Computed values

Calculations on the ligand-exchange pathway from MoF6 + AlH(CH3)2 to MoHF5 + Al(CH3)2F in the gas phase with ωB97M-V//ωB97X-D3(BJ) (remark: not checked against measurements) yield a relative enthalpy ΔH of the singlet TS in step 1 of 2 at 298 K (separated reactants as zero) of -3.8 kJ/mol.

With r2SCAN-D4//ωB97X-D3(BJ), we obtain for the reaction of RhCl(PF3)2 with Si2H6 to form Rh(SiH3)(PF3)2 and SiH3Cl in the gas phase (remark: not checked against measurements; a far lower saddle may exist) a relative enthalpy ΔH of the singlet TS in step 2 of 2 at 298 K (separated reactants as zero) of -88.8 kJ/mol.

With PW6B95-D3(BJ)//ωB97X-D3(BJ), we obtain for the gas-phase ligand exchange RuCl4 + BH3 → RuHCl3 + BH2Cl (remark: not checked against measurements; a ground state's spin is unsure) a relative enthalpy ΔH of the singlet TS in step 2 of 2 at 298 K (separated reactants as zero) of -97.7 kJ/mol.

With ωB97M-V//ωB97X-D3(BJ), we obtain for the gas-phase protolysis Ni(acac)2 + N2H4 → Ni(NH2NH)(acac) + Hacac (Hacac: acetylacetone (enol), acac: acetylacetonate) (remark: this method missed its lab check on activation energies; a ground state's spin is unsure; spin-contaminated) a relative enthalpy ΔH of the singlet TS in step 1 of 2 at 298 K (separated reactants as zero) of 61.3 kJ/mol.